Simulation summary

Compound & Symmetry & Case & Functional & Remark & Defect formation energy [eV] \\
\hline
TiMo5PtAl & Pmm2 & neutral Ti-on-Al antisite, 32-atom cell, from the pure elements & r²SCAN & - & 0.5 \\
indium aluminum arsenide InAl3As4 & No. 115 & neutral missing arsenic atom (site 5 of 5), supercell size: 32 atoms, reference: pure elements & r2SCAN+D3(BJ)-ATM & doubtful: it includes the strain energy of another functional's geometry & 4.4 \\
ScPoBr & Pmmn & neutral Br vacancy, 24-atom cell, from the pure elements & HSE06+D3(BJ) & doubtful: it includes the strain energy of another functional's geometry & 4.1 \\
Ge6SSe3Te2 & No. 156 & neutral antisite sulfur on the selenium sublattice (site 2 of 3), supercell size: 36 atoms, reference: pure elements & HSE & doubtful: it includes the strain energy of another functional's geometry & 0.2 \\
Ta3Fe intermetallic & No. 223 & neutral antisite tantalum on the iron sublattice, 32-atom simulation cell, Fe-rich chemical potentials & rSCAN & doubtful: it includes the strain energy of another functional's geometry & 0.4 \\
magnesium cadmium mercury telluride MgCdHgTe3 & No. 115 & neutral missing cadmium atom, supercell size: 24 atoms, reference: pure elements & PET-OMat-S (machine-learned potential) & - & 2.5 \\
Ta4Nb intermetallic & No. 87 & neutral missing niobium atom, 25-atom simulation cell, Nb-rich chemical potentials & PET-MAD-S 1.6 (machine-learned potential) & - & 2.8 \\
HfTa7C8 & P2/m & neutral Hf-on-Ta antisite (site 1 of 5), 32-atom cell, from the pure elements & LDA & doubtful: it includes the strain energy of another functional's geometry & -1.0 \\